First-principles data

We ran rev-vdW-DF2//r2SCAN+rVV10 on the reaction C7H18NSi* + H2O → SiMe3(NEt2) + OH* at a full inhibitor layer of (diethylamino)trimethylsilane (bound by SiMe3(NEt2) → SiC7H18N* + ½ H2; 2.0 per nm²) on bare W(110) surface (simulation cell cross-section 1.48 nm²) (remark: r2SCAN+rVV10 missed its lab check on layers' densities and losses) and found that its activation energy from the adsorbed state is 0.94 eV, its ΔETS (vs. separated reactants) is 0.73 eV, its reaction energy from the separated reactants to the adsorbed products is -0.85 eV, its overall energy change of reaction from isolated reactants to isolated products is -0.12 eV, its reaction energy from the separated reactants to the separated products, with the surface annealed is -0.21 eV and its E_des of the gaseous product is 0.73 eV.
We ran r2SCAN+rVV10 on the reaction OMe* + MoOCl4 → MoOCl4(OMe)* (bound by one of its O in the place of that OMe) on α-cristobalite SiO2(101) with 4.9 OCH3 per nm² (1.63 nm² cell) (remark: this method missed its lab check on barriers; an unconfirmed saddle) and found that its activation energy from the adsorbed state is 1.25 eV and its ΔETS (vs. separated reactants) is 0.52 eV.
When the reaction Ru(dmbd)(CO)2* + H2 → RuH(CO)2(dmbd·H)* on amorphous HfO₂ with 6.7 OH sites per square nanometer on which Ru(dmbd)(CO)₃ has released CO to leave adsorbed Ru(dmbd)(CO)₂ (simulation cell cross-section 1.19 nm²) is calculated with r2SCAN+rVV10 (remark: not checked against measurements; one patch of a glass that a learned potential made; the precursor's own reaction is doubtful), the activation energy from the adsorbed state is 1.60 eV, the ΔETS (vs. separated reactants) is 1.47 eV and the reaction energy from the separated reactants to the adsorbed products is -0.58 eV.
When the reaction Ru(C6H6)(chd) → Ru(C6H6)* + chd (Ru(C6H6)(chd) = (benzene)(1,3-cyclohexadiene)ruthenium) on TiN(111) capped by 1 ML O in the next-layer N positions, with one in three O bearing H (simulation cell cross-section 0.93 nm²) is calculated with r2SCAN+rVV10 (remark: this method missed its lab check on barriers; crowded by its periodic images; its electronic state is in doubt), the activation energy from the adsorbed state is 2.71 eV and the ΔETS (vs. separated reactants) is 1.75 eV.